[DFT (PBEsol)] KBrI6 in R-3m (remark: doubtful): median photon energy hν for optical transitions = 2.349 eV
[OFR2] AgNbSi2 in P4/nmm: electronic DOS in a window of about ±0.2 eV centered on the Fermi energy = 0.240 states/eV per atom
[r²SCAN+SOC] W2Ta3CN4 in P3m1: formation energy per atom = -0.82 eV atom⁻¹
[hybrid DFT (HSE06)] TiC in P-6m2: electronic DOS in a window of about ±0.2 eV centered on the Fermi energy = 0.102 states/eV per atom
[rVV10] In2Te3 in F-43m: formation energy per atom = -0.23 eV atom⁻¹; vs lab value: In2Te3 (cubic, F-43m): formation enthalpy -191.6 kJ/mol, or -0.3972 eV/atom (298 K)
[PET-MAD-S 1.6 (machine-learned potential)] SnHgPb2TeSe3 in Pm, P = 3 GPa: mean atomic volume = 27.3 A^3/atom
[evGW0@r²SCAN] In2Sc2As3F3 in C2, constrained to the Sc2In2P3F3 lattice: theoretical E_g (direct) = 0.854 eV, median photon energy hν for optical transitions = 3.647 eV
[hybrid DFT (HSE06)] Al5NiWTa in Pmm2: lowest optical phonon frequency at Γ (imaginary shown as negative) = 110.0 cm^-1
[DFT (r2SCAN)] Sn3In3Co4 in P2/c: electronic DOS in a window of about ±0.4 eV centered on the Fermi energy = 0.653 states/eV per atom
[DFT (r2SCAN)] CaCrF5 in Immm (remark: doubtful): conduction-band effective mass = 1.35 m_e
[DFT (r2SCAN)] Al4In2N3As3 in Cm: density = 4.791 g/cm3, mean NN distance = 2.117 Å, cell parameter a = 13.76 Å, b-axis lattice constant = 3.627 Å, cell parameter along the c axis = 8.714 Å, lattice parameter β (conventional cell) = 105.6 deg
[DFT (PBEsol)] CrPt4Zn in P4/mmm (remark: not the ground state; without LO-TO splitting): top zone-centre optical mode = 280 cm^-1